Simulation summary

crystal	method	remark	result
film of P63/mmc Zn(0001) on Fm-3m Na2S(111)	r2SCAN+rVV10	this method failed a lab check: work of separation	work of interfacial separation 0.452 J/m2
film of F-43m ZrCoBi(110) on R3m KNO3(11-20)	r2SCAN+rVV10	-	work of interfacial separation 2.02 J/m2; shortest nearest-neighbor distance across the interface 1.87 Å; interface dipole 0.768 eV
film of R32 Ni3S2(10-11) on Ccce AuSn4(010)	r2SCAN+rVV10	-	work of interfacial separation 0.865 J/m2; shortest nearest-neighbor distance across the interface 2.65 Å; ΔΦ (Ni3S2 relative to AuSn4) 0.332 eV
film of I4/mcm W5Si3(110) on F-43m InP(110)	r2SCAN+rVV10	this method failed a lab check: work of separation	work of interfacial separation 2.46 J/m2
film of Fd-3m ZnAl2S4(100) on P21/c TaON(100)	r2SCAN+rVV10	-	work of interfacial separation 1.49 J/m2; shortest nearest-neighbor distance across the interface 1.74 Å; interface dipole 0.598 eV
film of P-3m1 Ag2BaS2(10-11) on I-42d CdSiAs2(110)	r2SCAN+rVV10	-	work of interfacial separation 0.468 J/m2; shortest nearest-neighbor distance across the interface 2.14 Å; interface dipole -0.824 eV
film of Pnma CaSc2O4(001) on P-3m1 Ho2O2Se(0001)	r2SCAN+rVV10	-	work of interfacial separation 1.39 J/m2; shortest nearest-neighbor distance across the interface 2.18 Å; interface dipole -0.341 eV
P6/mmm ScB2(10-11) on P63/mmc Al5C3N(0001)	r2SCAN+rVV10	this method failed a lab check: work of separation	work of interfacial separation 1.61 J/m2
film of Pm-3m RuAl(111) on C2/c YNbO4(22-1)	r2SCAN+rVV10	this method failed a lab check: work of separation	work of interfacial separation 1.55 J/m2
film of P4/nmm Bi2OS2(001) on F-43m GaP(100)	r2SCAN+rVV10	-	work of interfacial separation 0.734 J/m2; shortest nearest-neighbor distance across the interface 2.43 Å; interface dipole -0.462 eV
C2/m TaAs2(100) on Fm-3m Cu(100), fit 3	r2SCAN+rVV10	-	work of interfacial separation 2.63 J/m2; shortest nearest-neighbor distance across the interface 2.29 Å; ΔΦ (TaAs2 relative to Cu) 0.471 eV
Ta2C(0001)–Pb(111) interface	r2SCAN+rVV10	-	work of separation (WoS) 2.65 J/m2; work of adhesion (lesser of the work of separation and twice the metal surface energy) 0.931 J/m2; equilibrium contact angle 0 °; interlayer distance at the interface 2.49 Å
Mo-ended MoC(0001)–Pd(111) interface	r2SCAN+rVV10	-	work of separation (WoS) 4.81 J/m2; work of adhesion (lesser of the work of separation and twice the metal surface energy) 3.78 J/m2; equilibrium contact angle 0 °; interlayer distance at the interface 2.23 Å
N-ended Ta2N(−12−11)–Nb(110) interface	r2SCAN+rVV10	-	work of separation (WoS) 4.28 J/m2; work of adhesion (lesser of the work of separation and twice the metal surface energy) 4.28 J/m2; equilibrium contact angle 43.3 °; interlayer distance at the interface 1.25 Å
P63/mmc Ti2AlN(0001) on P63/mmc C(0001)	r2SCAN+rVV10	-	work of interfacial separation 2.33 J/m2; shortest nearest-neighbor distance across the interface 2.16 Å; ΔΦ (Ti2AlN relative to C) 0.541 eV
film of P63/mmc Ru(10-10) on R-3c CaCO3(10-14)	r2SCAN+rVV10	this method failed a lab check: work of separation	work of interfacial separation 0.931 J/m2
film of P-3m1 SnSe2(0001) on P63/mmc SrCuAs(0001)	r2SCAN+rVV10	-	work of interfacial separation 0.985 J/m2; shortest nearest-neighbor distance across the interface 2.97 Å; interface dipole 3.09 eV
Fm-3m Pt(100) on Pm-3m LaMg(100), fit 2	r2SCAN+rVV10	-	work of interfacial separation 4.69 J/m2; shortest nearest-neighbor distance across the interface 2.86 Å; ΔΦ (Pt relative to LaMg) 3.27 eV
Fm-3m SnTe(110) on Cmcm DyCl3(001)	r2SCAN+rVV10	-	work of interfacial separation 0.169 J/m2; shortest nearest-neighbor distance across the interface 3.37 Å; interface dipole 0.0746 eV
P63/mmc NiSb(10-10) on P63/mmc Nb2AlC(0001)	r2SCAN+rVV10	-	work of interfacial separation 3.07 J/m2; shortest nearest-neighbor distance across the interface 2.55 Å; ΔΦ (NiSb relative to Nb2AlC) -0.0598 eV
film of Pnma Cs2S(100) on P63mc GaN(11-20)	r2SCAN+rVV10	-	work of interfacial separation 0.590 J/m2; shortest nearest-neighbor distance across the interface 2.35 Å; interface dipole -3.04 eV
P6/mmm VB2(10-11) on P-3m1 CaMg2Sb2(0001)	r2SCAN+rVV10	this method failed a lab check: work of separation	work of interfacial separation 1.47 J/m2
Pm-3m ThRh3(111) on Pnma Ca2Ge(100)	r2SCAN+rVV10	this method failed a lab check: work of separation	work of interfacial separation 2.15 J/m2
P4/mmm CoPt(001) on Pm-3m HoMg(100)	r2SCAN+rVV10	-	work of interfacial separation 4.58 J/m2; shortest nearest-neighbor distance across the interface 2.82 Å; ΔΦ (CoPt relative to HoMg) 2.22 eV
film of F-43m ScPtSb(100) on Fm-3m NaI(100)	r2SCAN+rVV10	-	work of interfacial separation 0.789 J/m2; shortest nearest-neighbor distance across the interface 3.06 Å; interface dipole 1.47 eV
film of P63/mmc PtSb(10-11) on Fm-3m LaBi(100)	r2SCAN+rVV10	-	work of interfacial separation 1.59 J/m2; shortest nearest-neighbor distance across the interface 2.70 Å; ΔΦ (PtSb relative to LaBi) 1.17 eV
film of Fm-3m TmN(100) on P42/mnm SnO2(100)	r2SCAN+rVV10	-	work of interfacial separation 0.959 J/m2; shortest nearest-neighbor distance across the interface 2.36 Å; interface dipole -2.11 eV
film of Pm-3m Ni3Si(111) on I4/mmm In(101)	r2SCAN+rVV10	-	work of interfacial separation 2.30 J/m2; shortest nearest-neighbor distance across the interface 2.47 Å; ΔΦ (Ni3Si relative to In) 1.12 eV
film of P-3m1 MgO2H2(0001) on P63/mmc WS2(0001)	r2SCAN+rVV10	-	work of interfacial separation 0.310 J/m2; shortest nearest-neighbor distance across the interface 2.76 Å; interface dipole -0.386 eV
Cmcm TiSi2(021) on P-3m1 Ag2F(01-11)	r2SCAN+rVV10	-	work of interfacial separation 1.75 J/m2; shortest nearest-neighbor distance across the interface 1.70 Å; ΔΦ (TiSi2 relative to Ag2F) 0.138 eV
film of P-62m TaN(10-11) on Fddd TiSi2(111)	r2SCAN+rVV10	-	work of interfacial separation 2.30 J/m2; shortest nearest-neighbor distance across the interface 1.81 Å; ΔΦ (TaN relative to TiSi2) -0.513 eV
film of F-43m ZnSe(111)A on R3m InSe(0001)	r2SCAN+rVV10	-	work of interfacial separation 0.358 J/m2; shortest nearest-neighbor distance across the interface 2.93 Å; interface dipole 0.494 eV